Computed values

1. bare Ir(111), band of the symmetric Si-F stretch of F bonded to Si (one mode per cell) at the reacting site before the step F* + SiF3* → SiF4 (earlier: SiF4 dissociates at its bond to F), 1.0 nm² cell: r2SCAN+rVV10 (remark: not checked against measurements) infrared intensity (per cell, field normal to the surface) 83 km/mol
2. amorphous In-Zn mixed oxide with a molar In-to-Zn ratio of 5:1, O atom (bonded to 2 In and 2 Zn; 3.55 Å from the defect) at an O vacancy holding two H (charge +2; as one H on metal and a hydroxyl; the missing O was bonded to 3 In; nearest metals In at 2.0 Å, In at 2.1 Å, In at 2.3 Å, Zn at 3.4 Å and In at 3.6 Å): HSE06 on r2SCAN geometries (remark: such values missed their lab check; a learned potential made the glass) quadrupole coupling C_Q of ¹⁷O 3.10 MHz
3. monoclinic ZrO2 [P21/c], Ca on Zr's site next to Si on Zr's site, charge -2, atom: O with 1 Si at 1.62 Å, 1 Zr at 2.02 Å and 1 Ca at 2.32 Å, 1.6 Å from the defect: PBEsol ΔSCF on r2SCAN geometries (remark: such values missed their lab check) core-level O 1s binding-energy shift (relative to the same site in the perfect crystal) 0.26 eV, core-level O 1s binding-energy shift (relative to the mean over O's sites in the perfect crystal) 0.04 eV
4. cation-codoped polar orthorhombic HfO2 containing Ba (6.25% of cation sites) and W (6.25% of cation sites), cell and ions relaxed to zero stress, single Hf28Ba2W2O64 SQS cell, single-domain state, 1 along the long axis, 3 along P measured from the fluorite phase: r2SCAN+rVV10 (remark: not checked against measurements) elastic constant C44 85 GPa, elastic constant C55 76 GPa, elastic constant C66 111 GPa
5. cleavage of SiH3Cl* into SiH3* + Cl* on a CoSi2(111) slab terminated by Si and pre-covered by 3.6 CO per nm², simulation cell of 1.12 nm² in the surface plane: r2SCAN+rVV10//rev-vdW-DF2 (remark: the same calculation in rev-vdW-DF2 missed its lab check on clean surfaces' barriers) activation barrier from the adsorbed reactant 0.81 eV, reverse activation barrier from the separately adsorbed products 1.34 eV, energy of the transition state relative to the gas-phase reactant 0.43 eV, energy of the transition state less that on the clean surface, both relative to the gas -0.08 eV
6. cubic BAs, Ti_B center, M_tot = 1 μ_B at q = 0, M_tot = 2 μ_B at q = -1: HISS mass-weighted displacement ΔQ between the charge states (0/-1) 0.55 amu^½ Å, largest displacement of an atom between the charge states (0/-1) 0.02 Å
7. interfacial Te in the Cu(111)/Si3N4(0001) coincidence interface (beta polymorph of Si3N4), 1 solute per 0.50 nm², 9:1 surface unit cell match, twist angle 0°, Si3N4 strain -0.3% and -0.3%: r2SCAN meta-GGA (remark: this method missed its lab check; an idealized interface, with no sites tried inside the Si3N4; the conductor would break within itself first; the fracture surfaces are metastable; holds only for this coverage, as the guest rebuilds the face; includes a transfer of charge that parted faces wouldn't have) Rice-Wang change in the work of separation per solute atom (negative if embrittling) (solute on the Si3N4 fracture surface) -1.11 eV, change in the work of separation per area (solute on the Si3N4 fracture surface) -0.36 J/m²
8. gaseous InCl(OtBu), name: (tert-butoxo)chloroindium: CCSD(T)//ωB97X-D3(BJ) (remark: not checked against measurements) vertical ionization energy 8.26 eV, vertical electron affinity 2.37 eV, adiabatic electron affinity 3.03 eV, anion vertical detachment energy 3.58 eV
9. GeO2 in the amorphous state, reaction Ge-O + HBr → Ge-Br + H-O of one molecule with one Ge-O bond, single reaction site picked for a low TS: breaking bond 1.74 Å, first shell of attacked Ge 4 O, first shell of leaving O 2 Ge, angle at leaving atom 131°: r2SCAN+rVV10 (remark: a learned potential made the glass; rough, as the saddle's unstable mode wasn't resolved; the attacked bond doesn't fully break; a higher saddle may lie on the way) zero-point correction to the transition-state energy (relative to the free gas and the empty glass) 0.00 eV
10. amorphous In-Ga-Zn oxide (In:Ga:Zn = 2:1:1), O atom (bonded to 1 In, 1 Ga and 1 Zn; 3.45 Å from the defect) at interstitial H (charge -1; as a hydroxyl; nearest metals Zn at 2.6 Å, In at 2.7 Å, In at 3.0 Å, In at 3.1 Å and In at 3.1 Å): HSE06 on r2SCAN geometries (remark: such values missed their lab check; a learned potential made the glass; metals trap two of the electrons, and in HSE06 such forms are almost never as stable as charge +1; includes a lasting rearrangement of the glass) quadrupole coupling C_Q of ¹⁷O 5.65 MHz
11. Si(111) surface with all other sites capped by H, band of the Si-H stretch of SiH bonded to three Si (2 modes per cell) at the reacting site after the step SiHCl3(g) → SiHCl2* + Cl* (at two neighbouring top atoms (bare Si and bare Si)), lateral cell size 1.2 nm²: rev-vdW-DF2 (remark: the product may have lower forms) mean length of the stretching bonds 1.502 Å
12. the reaction SiH2Cl2* → SiHCl2* + H* on Ni-terminated δ-Ni2Si(100) (axes b < a < c) precovered with 22.9 Ni per nm², 1.05 nm² cell: harmonic transition-state theory on r2SCAN+rVV10//rev-vdW-DF2 (remark: the same calculation in rev-vdW-DF2 missed its lab check on clean surfaces' barriers; may include the slab's own magnetism; the saddle is mainly another motion than the bond's breaking) log10 of the backward rate constant in s⁻¹ (300 °C, per site at unit coverages) -7.3, log10 of the reaction probability per collision from the gas (300 °C) 0.0